Computed values

NbCrAl in Amm2 by r2SCAN meta-GGA -> net magnetization 0.00 μB per atom
CuCr₄TiSe₈ in F4̄3m by r2SCAN meta-GGA -> net magnetization 0.93 μB per atom
Y₁₀In₃Bi₃ in P6̄2m by r2SCAN meta-GGA -> net magnetization 0.08 μB per atom
CsMn4O8 in C2/m by r²SCAN+U -> net magnetization 0.38 μB per atom
Sc₁₁Co₄Ga₉ in Cmmm by r2SCAN meta-GGA -> net magnetization 0.00 μB per atom
Ni6RhZn in Fmmm by r2SCAN meta-GGA -> net magnetization 0.57 μB per atom
Rb₃PbCe₂S₆ in C2/m by r²SCAN+rVV10 -> net magnetization 0.00 μB per atom
Tl₅Rh₂Cl₁₂ in C2/m by r²SCAN+rVV10 -> net magnetization 0.00 μB per atom
CuGaRhO₄ in Imma by r²SCAN+U -> net magnetization 0.00 μB per atom
Mn₂AuN in P2₁/m by r2SCAN meta-GGA -> net magnetization 0.00 μB per atom
Na3La2PaSe6 in C2/m by r²SCAN+rVV10 -> net magnetization 0.00 μB per atom
Na₃Th₂PaTe₆ in C2/m by r²SCAN+rVV10 -> net magnetization 0.00 μB per atom
Na₂PuSbSe₄ in P2/m by r²SCAN+rVV10 -> net magnetization 0.62 μB per atom
La2Co3Sn in R-3m by r2SCAN meta-GGA -> net magnetization 0.63 μB per atom
V₂CrSi₆ in C222 by r2SCAN meta-GGA -> net magnetization 0.21 μB per atom
Bi₅CoFe₄O₁₅ in P1 by r²SCAN+U -> net magnetization 0.00 μB per atom
Sc₅ZrRh₄ in P4/mmm by r2SCAN meta-GGA -> net magnetization 0.00 μB per atom
HfCu in P4mm by r2SCAN meta-GGA -> net magnetization 0.00 μB per atom
VCo2Zn in Fm-3m by r2SCAN meta-GGA -> net magnetization 0.00 μB per atom
NpIBr₆ in C2/m by r²SCAN+rVV10 -> net magnetization 0.00 μB per atom
PtRhO₄ in P2/m by r2SCAN meta-GGA -> net magnetization 0.17 μB per atom
La4AgIn in P4/mmm by r2SCAN meta-GGA -> net magnetization 0.00 μB per atom
Gd5Si3C in P63/mcm by r2SCAN meta-GGA -> net magnetization 0.00 μB per atom
VNi₆Pd in P4/mmm by r2SCAN meta-GGA -> net magnetization 0.15 μB per atom
FeAlO₄ in I4₁md by r²SCAN+U -> net magnetization 0.00 μB per atom
Fe₃Al in P6₃/mmc by r2SCAN meta-GGA -> net magnetization 1.83 μB per atom; vs lab value: Fe3Al (Fm-3m): saturation moment per atom 1.3 μB
AgSnSiSe₄ in I4̄ by r²SCAN+rVV10 -> net magnetization 0.08 μB per atom
CsTlFeBr₄ in P2₁/m by r²SCAN+U+rVV10 -> net magnetization 0.00 μB per atom
La₃Pt in Cmcm by r2SCAN meta-GGA -> net magnetization 0.01 μB per atom
Ti₆Co₇ in R3̄m by r2SCAN meta-GGA -> net magnetization 0.45 μB per atom
CuRh2O4 in I41/amd by r2SCAN meta-GGA -> net magnetization 0.14 μB per atom
Mn₃Ta₂S₈ in Pbam by r2SCAN meta-GGA -> net magnetization 0.69 μB per atom